NbTaLi2O6 (space group Amm2)
functional: PBE
transverse wave speed cT in a polycrystalline solid: 2.181 km/s
elastic-constant Debye temperature TD: 300.8 K

InGa3P2As2 (space group Pm)
functional: GFN1-xTB (tight binding)
transverse wave speed cT in a polycrystalline solid: 2.585 km/s
elastic-constant Debye temperature TD: 299.4 K